Computed values

We ran r2SCAN on WRh2 (I4_1/amd, #141) and found that its volume per atom is 14.3 A^3/atom.
We ran SevenNet-0 (machine-learned potential) on TiNb2Mo6 (P-31m) and found that its volume per atom is 16.5 A^3/atom.
We ran HSE06 on BaSrTe2 (R-3m) and found that its volume per atom is 40.5 A^3/atom.
We ran r2SCAN on Sr2AgCuAs2 (Amm2, #38) and found that its volume per atom is 23.8 A^3/atom.
We ran PET-OMAD-S (machine-learned potential) on Ga4AlN2P3 (R3m) and found that its volume per atom is 16.4 A^3/atom.
When Sr3Zn3Cd2InGa6 (C2, #5) is calculated with PET-MAD-S 1.6 (machine-learned potential), the volume per atom is 21.8 A^3/atom.
When YIr2P2 (P4/nmm, #129) is calculated with r²SCAN+D3(BJ)-ATM, the volume per atom is 15.9 A^3/atom.
We ran SevenNet-0+D3(BJ) (machine-learned potential) on ZrHf2SeS5 (Cm, #8) and found that its volume per atom is 22.0 A^3/atom.